Calculated properties

- diamond cubic Si in Fd-3m, (110) surface, 9.7 Å film, hydrogen-capped: HSE electron affinity 3.38 eV
- AlGaP2 in Pmc2_1, (110) face, 10.0 Å thick: r²SCAN electron affinity 3.80 eV
- AlAs3Ga2 in P3m1, (11-20) face, 10.2 Å thick: PBE+D3 electron affinity 4.22 eV
- rock-salt BrRb in Fm-3m, (110) face, 19.4 Å thick: r²SCAN electron affinity 1.24 eV
- K2O in P-3, (0001) surface, 13.6 Å film: GGA-PBE electron affinity 1.45 eV
- AlInO3 in R3c, (11-20) face, 10.3 Å thick: optB88-vdW electron affinity 4.98 eV
- CsI in Fm-3m, (001) face, 7.6 Å thick: r²SCAN electron affinity 1.00 eV [experimental value: CsI (Pm-3m): electron affinity = 0.1 eV]
- Se4TeZn5 in I-4m2, (100) face, 4.1 Å thick: HSEsol electron affinity 2.99 eV
- AlAsGa4P4 in R3m, (11-20) face, 5.8 Å thick: GGA-PBEsol electron affinity 5.08 eV
- Al4GaP2Sb3 in R3m, (11-20) face, 4.2 Å thick: GGA-PBEsol electron affinity 3.81 eV
- w-BN, (11-20) face, 6.4 Å thick: HSE06@PBE electron affinity 2.29 eV [experimental value: BN (cubic, F-43m): electron affinity = -0.3 eV]
- HfSSe in P3m1, ultrathin sheet, layer count 5: MS2 (remark: doubtful) electron affinity 5.12 eV
- zinc-blende AlN, (110) face, 7.7 Å thick: GGA-PBEsol electron affinity 3.21 eV [experimental value: AlN (P63mc): electron affinity = 1.9 eV]
- Hg5Se4Te in I-4m2, (100) face, 4.4 Å thick: DFT-LDA electron affinity 4.29 eV
- 3R-MoS2, ultrathin sheet, number of layers: 1: HSE (remark: doubtful: the step to a band edge, which was taken from another method's bands, may not hold here) electron affinity 3.93 eV [experimental value: MoS2 (P63/mmc): electron affinity = 4 eV]
- wurtzite AlP, (10-10) face, 6.7 Å thick: HSE electron affinity 3.65 eV